At the PBEsol level, ordered Nb2W0.5Mo2.5 (space group No. 123) shows a volume of 16.2 Å³ per atom.
At the HSE06 level, NbMo6 (space group No. 148) (remark: doubtful: it includes the strain energy of another functional's geometry) shows a formation energy of -0.05 eV per atom.